[r2SCAN+rVV10] ZrSe2 [R-3m]: computed monolayer energy gap = 0.83 eV, computed monolayer direct band gap = 1.43 eV
[HSE06 hybrid DFT] AlSiS [R-3m]: computed monolayer energy gap = 1.64 eV
[HSE06 hybrid DFT] Tl2FeCl2F2 [C2/m]: computed monolayer energy gap = 3.32 eV
[r2SCAN+rVV10] C4H8CaO10P2 [P2/c]: computed monolayer energy gap = 5.70 eV, computed monolayer direct band gap = 5.72 eV
[HSE06 hybrid DFT] TlMnGe2Cl8 [P-1]: computed monolayer energy gap = 1.96 eV
[HSE06 hybrid DFT] AsP3 [Pm]: computed monolayer energy gap = 1.51 eV
[HSE06 hybrid DFT] Pd2PtSe6 [C2/m]: computed monolayer energy gap = 1.28 eV
[r2SCAN+rVV10] MgAl2Te4 [R-3m]: computed monolayer energy gap = 1.31 eV, computed monolayer direct band gap = 1.34 eV, computed monolayer band gap with spin-orbit coupling = 1.05 eV
[HSE06 hybrid DFT] C4H6DyFO6 [C2/m] (remark: 4f levels left out): computed monolayer energy gap = 6.59 eV
[HSE06 hybrid DFT] CdMn2Br6 [C2/m]: computed monolayer energy gap = 4.32 eV
[HSE06 hybrid DFT] Tl2PbBe2F8 [R-3m]: computed monolayer energy gap = 6.36 eV
[HSE06 hybrid DFT] Bi2Sn3Te2S4 [R-3m]: computed monolayer energy gap = 0.55 eV
[r2SCAN+U+rVV10] TiF [R-3m]: computed monolayer energy gap = 0.00 eV
[HSE06 hybrid DFT] La[B(OH)4](SO4)·H2O [P-1]: computed monolayer energy gap = 6.82 eV
[HSE06 hybrid DFT] MnIrO6 [C2]: computed monolayer energy gap = 1.66 eV
[HSE06 hybrid DFT] Ta2SiTe4 [P21/c]: computed monolayer energy gap = 0.82 eV
[r2SCAN+rVV10] BaCa3Pt [I4mm]: computed monolayer energy gap = 0.00 eV
[HSE06 hybrid DFT] TmAgP2Se6 [P-31c] (remark: 4f levels left out): computed monolayer energy gap = 2.67 eV
[r2SCAN+rVV10] Ba6Pd2Au [C2/m]: computed monolayer energy gap = 0.00 eV
[r2SCAN+rVV10] InSn3Se6 [P21/m]: computed monolayer energy gap = 0.00 eV
[HSE06 hybrid DFT] GeIBr [P3m1]: computed monolayer energy gap = 3.05 eV
[r2SCAN+rVV10] SrRhSi [P4/nmm]: computed monolayer energy gap = 0.00 eV
[HSE06 hybrid DFT] GeO [Imm2]: computed monolayer energy gap = 3.82 eV
[HSE06 hybrid DFT] Al2Si4O11 [P-1]: computed monolayer energy gap = 6.26 eV
[HSE06 hybrid DFT] SiSe2 [P-4m2]: computed monolayer energy gap = 2.02 eV
[HSE06 hybrid DFT] ScI3 [R-3]: computed monolayer energy gap = 3.18 eV
[r2SCAN+rVV10] ZrTiTe4 [C2/m]: computed monolayer energy gap = 0.00 eV
[HSE06 hybrid DFT] Tl4Nb2O7 [P-3m1]: computed monolayer energy gap = 3.54 eV
[r2SCAN+rVV10] AsSeBr [P21/m]: computed monolayer energy gap = 1.49 eV, computed monolayer direct band gap = 1.63 eV
[HSE06 hybrid DFT] Bi2MoO4(TeO3)2 [C2/c]: computed monolayer energy gap = 3.83 eV
[HSE06 hybrid DFT] C14H11KO4 [C2/c]: computed monolayer energy gap = 4.51 eV
[HSE06 hybrid DFT] MnPSe3 [R-3]: computed monolayer energy gap = 2.49 eV